Computed values

1. TbAg2Si2 in I4/mmm, (101) facet, Ag termination above Si: DFT (r2SCAN) work function 4.55 eV
2. InGaZnO4 in P2/m, Sn on In's site next to Zn on Ga's site, an ordered alloy: PBE0 transition level above valence band (+1/0) 0.74 eV
3. α-aluminum(III) oxide, Ca_Al-Y_Al complex: PBE0 binding energy (positive if they attract) (Ca_Al(+1) + Y_Al(+1) → Ca_Al–Y_Al(+2)) 0.06 eV, binding energy (positive if they attract) (Ca_Al(+1) + Y_Al(0) → Ca_Al–Y_Al(+1)) 0.15 eV, binding energy (positive if they attract) (Ca_Al(0) + Y_Al(0) → Ca_Al–Y_Al(0)) 0.26 eV, binding energy (positive if they attract) (Ca_Al(-1) + Y_Al(0) → Ca_Al–Y_Al(-1)) 0.07 eV
4. Mg2P2Se6 in R-3, point defect Cl_Se: r2SCAN+rVV10 with HSE06 band edges zero phonon line (electron capture at charge 0) 1.65 eV, relaxation energy (electron capture at charge 0) 0.69 eV, mean phonon energy (electron capture at charge 0) 29 meV, lower bound on the Huang Rhys factor (electron capture at charge 0) 23.8, classical barrier to nonradiative capture (electron capture at charge 0) 0.34 eV, emission peak if radiative (electron capture at charge 0) 0.96 eV
5. iron monoxide in C2/c, (11-1) facet, O termination above 2 Fe, from the bulk band edges: r2SCAN+U ionization potential 5.81 eV
6. ZnBe2Se3 in Cc, point defect Se_i: hybrid DFT (HSE06) (remark: further charges may be stable) transition level above valence band (+2/0) 0.39 eV, transition level below conduction band (+2/0) 3.14 eV, transition level above valence band (0/-2) 2.73 eV, transition level below conduction band (0/-2) 0.80 eV
7. ZnRuO4 in P2/c, (110) facet, O termination above O: DFT (r2SCAN) tensile surface stress averaged over directions 1.4 N/m
8. scheelite-type potassium tetraoxorhenate(VII), (110) facet, O termination above O: DFT (r2SCAN) surface energy 0.26 J/m2
9. RbNaS in P4/nmm, point defect N_S, in the growth environment that most promotes this defect: r2SCAN+rVV10 with HSE06 band edges formation energy with Fermi level in mid gap 2.40 eV
10. Cu2In2Se3S in C2, point defect V_Cu, in the growth environment that most promotes this defect: r2SCAN with HSE06 band edges formation energy with Fermi level in mid gap 0.17 eV
11. D03 triiron silicide, dilute Cr impurity: DFT (r2SCAN) (remark: it replaces Fe) heat of solution at saturation 0.09 eV, change of volume 1.1 Å³ per solute atom, solute moment -2.6 μB
12. TiNi0.5Cu0.5Si in Pnma, chemically disordered alloy: DFT (r2SCAN) formation energy -0.71 eV/atom
13. cubic diindium trioxide, Si_In-V_In complex: hybrid DFT (HSE06) (remark: the host may rearrange around Si_In–v_In(+1)) binding energy (positive if they attract) (Fermi level at mid-gap) 1.25 eV
14. MgAl2SiN4 in I-42m, point defect V_N: r2SCAN with HSE06 band edges zero phonon line (electron capture at charge +2) 3.43 eV, relaxation energy (electron capture at charge +2) 1.03 eV, mean phonon energy (electron capture at charge +2) 63 meV, lower bound on the Huang Rhys factor (electron capture at charge +2) 16.4, classical barrier to nonradiative capture (electron capture at charge +2) 1.41 eV, emission peak if radiative (electron capture at charge +2) 2.40 eV
15. CdZnSe2 in Cm, (11-3) facet, CdZnSe2 termination above CdZnSe2: r2SCAN+rVV10 mean surface energy 0.50 J/m², mean tensile surface stress averaged over directions 0.3 N/m
16. D022 Pd3In, (112) facet, Pd3In termination above Pd3In: DFT (r2SCAN) tensile surface stress averaged over directions 2.1 N/m